rev-vdW-DF2 gives adsorbed cyclo-C(CHC)CHCHCHCH on the (0001) surface of ruthenium a q_ads (Bader) of -0.84 e, a work function shift on adsorption at 1 adsorbate per 1.02 nm² of -0.85 eV and a maximum harmonic vibrational wavenumber of the adsorbate of 3104 cm-1.